Simulation summary

Q: What does PBE0-D3(BJ)//ωB97X-D3(BJ) give for gaseous TiF3(NH3) (name: amminetrifluorotitanium) (remark: not checked against measurements; this method's vertical and adiabatic electronic energies are in an impossible order, so at least one is poor)?
A: The electron affinity (vertical) is 0.22 eV.